Simulation summary

We ran rev-vdW-DF2//r²SCAN+rVV10 on the etch step (*O)SiF(CH3)2 + HF(g) + H2O(g) → *OH + H2O(g) + SiF2(CH3)2(g) (HF breaking the last Si-O back bond, with H2O as the proton's relay) on SiO$_{2}$(101) surface in the α-cristobalite phase with a silanol number of 4.9 OH/nm² (single silanols) (A$_{cell}$ = 1.63 nm²) (remark: r2SCAN+rVV10 missed its lab check on barriers) and found that its barrier height ΔE‡ above the adsorbed pre-reaction complex is 0.86 eV, its E$_{TS}$ (relative to separated reactants) is -0.45 eV, its reverse barrier height measured from the adsorbed product state is 0.74 eV and its largest forward energy span between any two states of the reaction profile, including desorption is 1.26 eV. When the F–Y complex (F$_\text{O}$–Y$_\text{Hf}$) in ordered Hf$_{0.5}$Zr$_{0.5}$O$_{2}$ (Pc, no. 7) (polar orthorhombic phase, Hf and Zr in alternate (001) planes, charge -1, spin 1/2, on the O site with 1 Hf and 2 Zr at a mean 2.11 Å, about C1 symmetry, nucleus: F with 2 Zr at 2.18 to 2.23 Å and 1 Y at 2.32 Å, part of the defect, 2.18 Å from the atom with the most spin) is calculated with DFT-HSE06 (remark: this charge is never the stable one; in a test radical the isotropic part was over 25% off the all-electron value), the isotropic ¹⁹F hyperfine coupling constant is -3.37 MHz and the ¹⁹F axial hyperfine parameter (A∥ − a$_{iso}$)/2 is 7.57 MHz.